- In5N2PAs2 (Imm2, no. 44): PBEsol enthalpy of formation 0.0 eV atom⁻¹
- TiPdSi (Pnma), (110) surface, 9.7 Å film: PBEsol work function Φ 4.1 eV
- VAu (P21/m, no. 11): PBEsol lattice parameter a 2.732 Å, b 2.743 Å, c lattice constant 8.082 Å, density 13.61 g/cm³, nearest-neighbor distance averaged over all atoms 2.601 Å, lattice angle β of the conventional cell 92.78 °
- Hf3Sb (1 0 0) (I-4, no. 82), 11.1 Å thin film: PBEsol work function Φ 3.7 eV
- A15 V3Au, Ga dopant on a vanadium site, on 1 of 24 sublattice sites: r2SCAN average DOS within approximately ±0.4 eV of the Fermi level 1.220 states/eV per atom
- Pt16BiSb (C2/m, no. 12): PBEsol density 20.21 g/cm³, nearest-neighbor distance averaged over all atoms 2.776 Å, lattice parameter a 9.313 Å, b 8.444 Å, c lattice constant 7.972 Å, lattice angle β of the conventional cell 115.2 °
- keatite (SiO2) (P43212), Cr substituting for Si (site 1 of 2), 1 in 12: HSE06 substitution energy E_sub 3.9 eV
- Co7Pd (P-6m2), neutral Co vacancy (site 1 of 3), 24-atom cell, Co-rich: r2SCAN ΔEf 1.8 eV
- Zr7TiN8 (P4/mmm, no. 123), neutral N vacancy defect (site 3 of 4), 32-atom supercell, referenced to the pure elements: LDA (remark: doubtful: it includes the strain energy of another functional's geometry) ΔEf 3.8 eV
- In2Te2S3 (C2/m, no. 12): r2SCAN+D3(BJ) (remark: doubtful: the cell and its end members may not have kept one structure) ΔH_mix relative to In2Te5 (C2/m) and In2S5 (C2/m) -25.89 meV per atom
- Au6Ag5Sn (0 1 0) (C2/m, no. 12), 13.1 Å thin film: r2SCAN work function Φ 4.5 eV
- La3Rh2AgIn3 (10-10) (P-62m, no. 189), 13.1 Å thin film: r2SCAN surface formation energy 1.0 J m-2
- Ti5Sn3 (P63/mcm, no. 193): HSE12s average DOS within approximately ±0.4 eV of the Fermi level 0.530 states/eV per atom
- ScRhNiZn (F-43m), Pd substituting for Ni, 1 in 8: HSE06 average DOS within approximately ±0.4 eV of the Fermi level 0.370 states/eV per atom
- NiCu2Si (I-4m2), neutral Cu vacancy (site 2 of 2), 32-atom cell, from the pure elements: HSE06 (remark: doubtful: it includes the strain energy of another functional's geometry) ΔEf 0.6 eV
- Ag3In2GaSe6 (C2, no. 5): r2SCAN enthalpy of formation -0.5 eV atom⁻¹
- Nb4WSi3 (1 0 1) (I4/mcm, no. 140), 11.2 Å thin film: r2SCAN work function Φ 4.0 eV
- K3Ni2F7 (I4/mmm, no. 139), Se dopant on a F site (site 3 of 3), on 1 of 14 sublattice sites: r2SCAN0 (remark: not the ground state; doubtful) calculated largest energy gap near the Fermi level 2.434 eV
- ZrRuIn, (010) film, about 12 Å thick ({001} on the underlying tetragonal axes), with Cd for the outermost In: r2SCAN average DOS within approximately ±0.2 eV of the Fermi level 0.744 states/eV per atom
- Ti2TaGe6 (C222, no. 21), Si dopant on a Ge site (next to 5 Ge, 1 Ta and 4 Ti), on 1 of 24 sublattice sites: optB88-vdW average DOS within approximately ±0.4 eV of the Fermi level 0.359 states/eV per atom
- Mg4Rh2IrAu (C2/m, no. 12): optB88-vdW average DOS within approximately ±0.4 eV of the Fermi level 0.378 states/eV per atom
- CePtSi (1 0 0) (I41md, no. 109), 4.1 Å thin film: r2SCAN calculated energy gap 0.0 eV [lab value: bulk CePtSi (I41md): band gap = 0 eV (a metal, no gap)]
- CaFAt (P4/nmm), sheet, 1 layer: vdW-DF2 ionization potential 6.0 eV
- cubic CaZrF6 (Fm-3m), (001) surface, 8.5 Å film: PBEsol conduction band minimum below the vacuum level 2.9 eV
- IrRhCuSi (F-43m, no. 216), Li dopant on a Cu site, on 1 of 8 sublattice sites: LDA average DOS within approximately ±0.4 eV of the Fermi level 0.409 states/eV per atom
- HfTiSe3Te (P21/m, no. 11), neutral native Se interstitial, 24 atoms per supercell: HISS average DOS within approximately ±0.4 eV of the Fermi level 0.161 states/eV per atom
- A15 W3Si: HSE06 νH 0.280, polycrystalline longitudinal elastic wave velocity vl 5.626 km s⁻¹, vt (polycrystal) 3.111 km s⁻¹, Debye temperature ΘD from the average sound velocity 421.0 K
- BaMgF4 (barium magnesium tetrafluoride) (Cmcm, no. 63), Cu dopant on a Mg site, on 1 of 4 sublattice sites: r2SCAN substitution energy E_sub 5.9 eV
- Co2Ni2GeSi3 (Fmm2), (110) surface, 8.8 Å film: r2SCAN net spin moment 0.2 μ_B/atom
- TiVMoCo (F-43m, no. 216): PBEsol (remark: without LO-TO splitting) highest-frequency Γ mode without LO–TO splitting 269 cm^-1
- Sb2Ga2STe3Se2 (Cm, no. 8): r2SCAN+D3(BJ) enthalpy of formation -0.3 eV atom⁻¹
- Sc5Pd4Au (P4/mmm, no. 123): r2SCAN-L average DOS within approximately ±0.4 eV of the Fermi level 0.744 states/eV per atom